compound  symmetry  system  functional  remark  result
a shorted capacitor of tetragonal (P4mm) KNbO3 (001) between Au(001) electrodes  -  17 cation planes thick, ending in NbO2, fcc Au strained to fit the film, abrupt single-domain model  r2SCAN+rVV10  this method missed its lab check; sensitive to the k-mesh; carriers spilled into the film in r2SCAN+rVV10, so barriers and fields reflect a pinned band edge, not the interface; includes any change in the interface's bonding  change in the electron barrier on polarization switching (pointing away from the electrode minus toward it) 0.05 eV; change in the electron barrier on polarization switching (pointing away from the electrode minus toward it, scaled to a thick film) 0.09 eV; effective screening length 0.010 Å
a-SiO2 with an OH site density of 4.1 sites/nm²  -  reaction [CH3O3S]* + MoCl5 → Cl* + [CH3O3S]MoCl4 at a full inhibitor layer of methanesulfonic acid (bound by MeSO3H + OH* → CH3SO3* + H2O; 3.4 per nm²), less one molecule per cell,, 1.45 nm² surface unit cell, gas-phase pressure of 10 Pa  transition-state theory on optB88-vdW//r2SCAN+rVV10  not checked against measurements; a higher saddle may lie on the way; from a constrained structure, not a true saddle; one patch of a glass that a learned potential made; the slab has a lower form; with estimated vibrations  log10 of the net rate per site in s⁻¹, ignoring competing reactions (250 °C) -3.9; log10 of the net rate per site in s⁻¹, ignoring competing reactions (400 °C) -3.3; log10 of the net rate per site in s⁻¹, ignoring competing reactions (550 °C) -2.9
Si(111), with one H on each top Si atom  -  etch step (*Si)3SiH + MeOH(g) → (*Si)3Si(OCH3) + H2(g) (MeOH replacing H), 1.15 nm² cell  r2SCAN+rVV10  not checked against measurements  adsorption energy before reaction (negative if bound) -0.19 eV; reaction energy (from the separated reactants to the separated products) -0.70 eV; reaction energy (from the separated reactants to the adsorbed products, before desorption) -0.74 eV; desorption energy of the gaseous product 0.04 eV
N_O with added H near the a-HfO2/a-InGaZn4O7 interface  -  0.5 Å deep in a-InGaZn4O7, measured from interface 1  HISS  one site in one model; shallow levels aren't counted; the passivant doesn't stay bonded at the defect; a nearby site is lower; a lower state of another sort isn't counted; includes a wider rearrangement of the stack; its depth differs with its charge  stable charge with the Fermi level at the VBM of amorphous InGaZn4O7 4 e; stable charge with the Fermi level at the CBM of amorphous InGaZn4O7 0.00 e
aqueous half-reaction [Cu(C3H3NS)(H2O)5]²⁺ + e⁻ ⇌ [Cu(C3H3NS)(H2O)3]⁺ + 2 H2O  -  ligand, in any protonation state: thiazole  ωB97M-V/SMD//B3LYP-D4 with no outer waters and a literature proton hydration energy  this method missed its lab check; the method's mean absolute error on like measurements is 0.49 V  standard reduction potential vs SHE 0.74 V
tetragonal CuAl2  I4/mcm  F interstitial (F_i), ground-state site, F–Al coordination number 2, fluorine uptake from HF with H2 evolution  PBEsol on rescaled r2SCAN geometries  not checked against measurements  solution energy (without zero-point energy) -0.08 eV; solution energy (with zero-point energy from r2SCAN) -0.13 eV
amorphous Si2N2O (1.7 NH2/nm², 3.4 OH/nm², 3.4 NH/nm²)  -  reaction N-H* + Ru(tmm)(CO)3 → N-Ru(CO)3(tmm·H)* (Ru(tmm)(CO)3 = tricarbonyl(trimethylenemethane)ruthenium), 1.18 nm² surface unit cell, gas-phase pressure of 10 Pa  transition-state theory on ωB97M-V//r2SCAN+rVV10  r2SCAN+rVV10 missed its lab check on sticking probabilities; a lower path may exist; its edge-sharing tetrahedra may be unusually reactive; one patch of a glass that a learned potential made; the product can fall back, so it assumes a further step that takes 1 s; the slab has a lower form; with estimated vibrations  log10 of the net rate per site in s⁻¹, ignoring competing reactions (150 °C) -16.5; log10 of the net rate per site in s⁻¹, ignoring competing reactions (250 °C) -16.0; log10 of the net rate per site in s⁻¹, ignoring competing reactions (350 °C) -15.7; log10 of the net rate per site in s⁻¹, ignoring competing reactions (450 °C) -15.4
isolated slab with 8 metal-atom layers built from bulk ferroelectric Pca21 Hf0.5Zr0.5O2 in the (101) orientation  -  Ps along c, interleaved Hf and Zr atomic layers, nothing adsorbed  r2SCAN+rVV10  not checked against measurements  mean cation Bader charge in cation layer 1 (counted from the polarization's positive face) 2.57 e; mean cation Bader charge in cation layer 2 (counted from the polarization's positive face) 2.65 e; mean cation Bader charge in cation layer 3 (counted from the polarization's positive face) 2.67 e; mean cation Bader charge in cation layer 4 (counted from the polarization's positive face) 2.67 e; mean cation Bader charge in cation layer 5 (counted from the polarization's positive face) 2.67 e; mean cation Bader charge in cation layer 6 (counted from the polarization's positive face) 2.68 e
O vacancy close to the Si(001)/HfO2 interface  -  5.3 Å into the amorphous HfO2 from interface 1, the upper (001) face of Si against HfO2, at a site bonded to 3 Hf, Fermi level at the VBM of Si, against O2 molecules  HISS  one site in one model; the defect moves or rebonds away from this site; not converged with the cell's size; a lower structure may be missing; not checked against measurements  formation energy (charge +2) 2.08 eV
double-layer MoSSe with AbA BcB stacking order and Se-terminated outer surfaces (planes Se, Mo, S, S, Mo, Se)  -  site order: bottom to top, uppercase = anion  HSE06 on r2SCAN+rVV10 geometries  not checked against measurements  calculated band gap 1.42 eV
reaction Co(Me-amd)2(g) + 2/3 Si3H8(g) → CoSi2(s) + 2 CH3NC(CH3)NCH2(g) + 11/3 H2(g)  -  Me-amd: N,N'-dimethylacetamidinate  r2SCAN+rVV10//rev-vdW-DF2  this method missed its lab check, putting depositions too far uphill  electronic reaction energy 0.25 eV; reaction free energy with each gas at 1 bar (200 °C) -2.26 eV; reaction free energy with each gas at 1 bar (300 °C) -2.69 eV; reaction free energy with each gas at 1 bar (400 °C) -3.13 eV
gas-phase dissociation Me-amd → CH3NC(CH3)NCH2 + H  -  parent molecule: the neutral radical of the N,N'-dimethylacetamidinato ligand  PBE0-D3(BJ)//ωB97X-D3(BJ)  not checked against measurements  bond dissociation energy at 0 K 1.87 eV
amorphous indium gallium zinc oxide with an atomic ratio of In:Ga:Zn = 3:1:2  -  O atom (bonded to 2 In and 1 Ga; 2.56 Å from the defect) at an O vacancy holding two H (charge +2; as one H on metal and a hydroxyl; the missing O was bonded to 2 In, 1 Ga and 1 Zn; nearest metals In at 2.0 Å, In at 2.2 Å, Ga at 2.2 Å, Zn at 2.9 Å and Ga at 3.4 Å)  LAK on r2SCAN geometries  such values missed their lab check; a learned potential made the glass  quadrupole coupling C_Q of ¹⁷O 5.09 MHz
the gas-phase dissociation RuMe(CO) → RuMe + CO  -  -  ωB97M-V//ωB97X-D3(BJ)  not checked against measurements  bond dissociation energy at 0 K 1.84 eV
orthorhombic ScGe2  Cmcm  -  PBEsol  not checked against measurements  ballistic conductance per area (across the (111) plane) 0.630 ×10¹⁵ S/m²; ballistic conductance per area (mean over all planes) 0.600 ×10¹⁵ S/m²
the reaction Ti(Cp)* + H* → Ti* + CpH* on N/Ti-terminated TiN(100)  -  -  harmonic transition-state theory on rev-vdW-DF2  this method missed its lab check on barriers; a lower minimum lies just before the saddle  log10 of the forward rate constant in s⁻¹ (200 °C, per site at unit coverages) -10.2; log10 of the forward rate constant in s⁻¹ (300 °C, per site at unit coverages) -6.1; log10 of the forward rate constant in s⁻¹ (400 °C, per site at unit coverages) -3.3